{"compound": "garnet-type La3Li3O12Te2", "method": "HSE", "formation energy [eV atom⁻¹]": -2.39}